Compound  Case  Method  Remark  Result
bcc-Mo(001)/O/bcc-Mo(001) with an interfacial O areal density of 3.4 nm⁻²  written bottom/top, parallel close-packed rows  LAK + Landauer transport  the same calculation in r2SCAN missed its lab check on sharp joins of pure metals; an idealized interface  specific resistance 0.377 fΩ m²; mean electron reflection probability 31.3 %; Landauer conductance per area 0.8298 ×10¹⁵ S/m²
Ir/Ir via interface, fcc (111) on both sides, with 12.1 B atoms/nm² at the interface  order bottom → top, close-packed rows parallel, leads in twin relation  r2SCAN + Landauer transport  this method missed its lab check on sharp joins of pure metals; an idealized interface  specific resistance 0.969 fΩ m²; mean electron reflection probability 64.7 %; Landauer conductance per area 0.6673 ×10¹⁵ S/m²
Σ83 (735)[11-2] symmetric tilt grain boundary in fcc Cu  -  r2SCAN + Landauer transport  this method missed its lab check  specific resistance 0.196 fΩ m²; mean electron reflection probability 18.2 %; Landauer conductance per area 0.9288 ×10¹⁵ S/m²
B20 CoSi(001) / 7 atomic planes of N-terminated rock-salt TaN(111) / B20 CoSi(001) junction  layers given from bottom to top, coincidence supercell of 5:12:5 surface cells, strain ≤ 2.7%, close-packed directions rotated by 7° then 7° from one crystal to the next  r2SCAN + Landauer transport  this method missed its lab check on sharp joins of pure metals; an idealized interface; a layer is distorted or partly rebuilt; may not be converged; sensitive to the cell, as the crystal has few channels; a lower structure may exist  specific resistance 154 fΩ m²; mean electron reflection probability 91.4 %; Landauer conductance per area 0.005937 ×10¹⁵ S/m²
L12 Al3Sc(111) / C11b MoSi2(110) junction  bottom-up sequence, lattice matching 4:7 (surface cells), largest strain 1.8%, in-plane rotation of close-packed rows 10° per successive crystal  r2SCAN + Landauer transport  this method missed its lab check on sharp joins of pure metals; an idealized interface; sensitive to the cell, as the crystal has few channels  specific resistance 9.22 fΩ m²; mean electron reflection probability (incident from the lower Al3Sc) 87.2 %; mean electron reflection probability (incident from the upper MoSi2) 39.5 %; Landauer conductance per area 0.06869 ×10¹⁵ S/m²
the bcc Mo(110) / 45.2 O atoms per nm² / fcc Cu(111) junction  listed from the bottom up, matched at 11:14 surface cells, strained by up to 1.7%, each crystal's close-packed rows turned from the last one's by 4°  PBEsol + Landauer transport  the same calculation in r2SCAN missed its lab check on sharp joins of pure metals; an idealized interface; its magnetic state is unsure; a lower structure may exist  specific resistance 14.9 fΩ m²; mean electron reflection probability (incident from the lower Mo) 94.7 %; mean electron reflection probability (incident from the upper Cu) 94.3 %; Landauer conductance per area 0.06333 ×10¹⁵ S/m²
Σ29 (520)[001] symmetric tilt grain boundary in bcc Ta  -  LAK + Landauer transport  the same calculation in r2SCAN missed its lab check  specific resistance 0.839 fΩ m²; mean electron reflection probability 58.4 %; Landauer conductance per area 0.6957 ×10¹⁵ S/m²
the fcc Ir(111) / 4 atomic planes of Mo2N (fcc metal with ordered N in half of its octahedral holes)(001) / fcc Ir(111) junction  listed from the bottom up, matched at 17:6:17 surface cells, strained by up to 2.1%, each crystal's close-packed rows turned from the last one's by 4° then 4°, the two leads aligned  LAK + Landauer transport  the same calculation in r2SCAN missed its lab check on sharp joins of pure metals; an idealized interface; a layer is distorted or partly rebuilt; a lower structure may exist  specific resistance 3.04 fΩ m²; mean electron reflection probability 85.0 %; Landauer conductance per area 0.2791 ×10¹⁵ S/m²
the fcc Cu(111) / 6.8 Cl atoms per nm² / hcp Ru(0001) junction  listed from the bottom up, matched at 13:12 surface cells, strained by up to 1.4%, each crystal's close-packed rows turned from the last one's by 16°  PBEsol + Landauer transport  the same calculation in r2SCAN missed its lab check on sharp joins of pure metals; an idealized interface  specific resistance 2.48 fΩ m²; mean electron reflection probability (incident from the lower Cu) 72.0 %; mean electron reflection probability (incident from the upper Ru) 81.9 %; Landauer conductance per area 0.3105 ×10¹⁵ S/m²
MnP-type NiSi(010) / 4 atomic planes of rock-salt TiN(001) / MnP-type NiSi(010) junction  layers given from bottom to top, coincidence supercell of 5:16:5 surface cells, strain ≤ 3%, close-packed directions rotated by 3° then 3° from one crystal to the next  r2SCAN + Landauer transport  this method missed its lab check on sharp joins of pure metals; an idealized interface; a lower structure may exist  specific resistance 3.86 fΩ m²; mean electron reflection probability 68.6 %; Landauer conductance per area 0.1778 ×10¹⁵ S/m²
junction with 6 atomic layers of NaCl-type TiN(001) sandwiched between bcc W(110) electrodes  layers given from bottom to top, coincidence supercell of 15:12:15 surface cells, strain ≤ 2.2%, close-packed directions rotated by 8° then 8° from one crystal to the next  PBEsol + Landauer transport  the same calculation in r2SCAN missed its lab check on sharp joins of pure metals; an idealized interface  specific resistance 3.00 fΩ m²; mean electron reflection probability 72.6 %; Landauer conductance per area 0.2423 ×10¹⁵ S/m²
the Σ9 (221)[1-10] symmetric tilt grain boundary in fcc Rh  -  LAK + Landauer transport  the same calculation in r2SCAN missed its lab check  specific resistance 0.398 fΩ m²; mean electron reflection probability 47.6 %; Landauer conductance per area 1.195 ×10¹⁵ S/m²
contact between Al-terminated and Al2-terminated (110) faces of theta-phase CuAl2 with 8.2 boron atoms per square nanometer in between  written bottom/top, parallel close-packed rows  PBEsol + Landauer transport  the same calculation in r2SCAN missed its lab check on sharp joins of pure metals; an idealized interface; may not be converged; a lower structure may exist  specific resistance 0.662 fΩ m²; mean electron reflection probability 37.9 %; Landauer conductance per area 0.5729 ×10¹⁵ S/m²
superlattice extrinsic stacking fault on (1 1 1) with displacement vector 1/3[-1 -1 2] on each of two planes in L12 Al3Sc  -  r2SCAN + Landauer transport  this method missed its lab check on pure metals' clean boundaries  specific resistance 0.845 fΩ m²; mean electron reflection probability 31.5 %; Landauer conductance per area 0.3724 ×10¹⁵ S/m²
Σ31 (7-32)[11-2] symmetric tilt grain boundary in bcc W  -  PBEsol + Landauer transport  the same calculation in r2SCAN missed its lab check  specific resistance 1.37 fΩ m²; mean electron reflection probability 56.1 %; Landauer conductance per area 0.4107 ×10¹⁵ S/m²
(111)-oriented NiSi2–N–NiSi2 sandwich with Si-terminated CaF2-structure leads and 8 interlayer atoms per nm²  order bottom → top, close-packed rows parallel, leads in twin relation  LAK + Landauer transport  the same calculation in r2SCAN missed its lab check on sharp joins of pure metals; an idealized interface; a lower structure may exist  specific resistance 7.49 fΩ m²; mean electron reflection probability 80.5 %; Landauer conductance per area 0.1075 ×10¹⁵ S/m²